{"compound": "polar-oriented GaN with SiO2 overlayers", "system": "Ga atom (bonded to 3 O at 1.77 to 1.95 Å and 1 N at 1.95 Å; 2.4 Å from the defect's centre; 1.2 Å into the amorphous SiO2 from the interface at the N face (000-1) of GaN) at interstitial H (charge +1; 3.4 Å into the amorphous SiO2 from the interface at the N face (000-1) of GaN) in a stack", "method": "HSE06", "remark": "one small model of the interface", "IAO atomic charge of gallium in the electronic ground state [e]": 1.11}
{"compound": "bare Ti(0001)", "system": "adsorbed product of the step CoCp(CO)2 → Co(C5H5)(CO)* + CO*, coverage 0.84 per nm²", "method": "r2SCAN on r2SCAN+rVV10 geometries", "remark": "the product may have lower forms", "post-adsorption work function φ [eV]": 3.96}
{"compound": "Ge–Ge bond-breaking reaction of NH4⁺/HF2⁻ with GeH2(OH)-GeH3, a cluster model for germanium, in water", "system": "3 further explicit waters, etchant at 1 mol/L, its parts already together, direct path with no adduct", "method": "LC-ωPBE-D3(BJ)/SMD//B3LYP-D4", "remark": "this method missed its lab check; the change with temperature is unreliable; ωB97M-V's barriers for Ge and SiGe are far above those from measured etch rates", "common logarithm of the transition-state theory (TST) rate per bond per second with 1 molar pre-associated etchant at 80 °C": -10.6}
{"compound": "Ga dangling bond with three N back-bonds and added SH near the Si3N4 interface on the polar faces of GaN", "system": "0.6 Å into the GaN from interface 1, the Ga face, (0001), of GaN against Si3N4", "method": "r2SCAN", "remark": "one site in one model; the glass itself may hold the carrier; a lower structure may be missing; the passivant also bonds to other atoms; a nearby site is lower; a lower state of another sort isn't counted; its depth differs with its charge; the same calculation in HSE06 missed its lab check", "(+2/0) charge transition level above the VBM of GaN [eV]": 0.48}